Computed values

crystal  symmetry  system  method  remark  result  measured
Co2FeSi  Fm-3m  -  PBEsol+SOC  -  net magnetic moment 1.30 μB/atom  saturation moment per atom = 1.5 μB (L2_1, 5 K, bulk, prepared at 1000 C)
Mg2Ir3Ga intermetallic  R-3m  lattice parameters set to Mg2Co3Ga values  PBEsol  -  bulk modulus 369 GPa  -
scandium molybdenum oxide (Sc6MoO12)  R-3  -  r2SCAN  doubtful  mean electron effective mass 4.55 m_e  -
Ga2B2As3Sb  P3m1  (10-10) plane strained biaxially by -2%  PET-MAD-S 1.6 (machine-learned potential)  -  volume 18.7 Å³/atom  -